Calculated properties

Formula	Case	Method	Lowest optical phonon frequency at Γ (imaginary shown as negative) [1/cm]
hafnium diselenide (HfSe2)	free-standing 2D crystal	PBE	90.74